First-principles data

Q: What does r²SCAN+rVV10 give for CsAgHfSe3 (space group Cmcm)?
A: The incompressibility is 38 GPa.

Q: What does DFT (r2SCAN) give for Mg6GeO8 (space group Fm-3m)?
A: The incompressibility is 151 GPa.

Task: estimate the DFT (r2SCAN) result for KNi9Ge4 (space group I4/mcm).
Answer: incompressibility 153 GPa

Task: estimate the DFT (r2SCAN) result for Sc4As2O (space group I4/mmm).
Answer: incompressibility 107 GPa

Q: What does DFT (r2SCAN) give for ZnRe2N4 (space group P6_3/mmc)?
A: The incompressibility is 216 GPa.

Task: estimate the DFT (r2SCAN) result for Ni16TlGe15 (space group Pm).
Answer: incompressibility 144 GPa

Q: What does DFT (r2SCAN) give for Mg2Ti5ReN8 (space group Immm)?
A: The incompressibility is 268 GPa.

Task: estimate the r²SCAN+D4 result for Bi2OS2 (space group P4/nmm).
Answer: incompressibility 69 GPa

Q: What does r²SCAN+rVV10 give for MgCd4Be3Te8 (space group P-4)?
A: The incompressibility is 48 GPa.

Task: estimate the DFT (PBEsol) result for TaNiB2 (space group Cmcm).
Answer: incompressibility 310 GPa

Task: estimate the r²SCAN+rVV10 result for LaGeSe3 (space group P2_1/c).
Answer: incompressibility 47 GPa

Task: estimate the r²SCAN+rVV10 result for Cu2TiCl6 (space group P-1).
Answer: incompressibility 31 GPa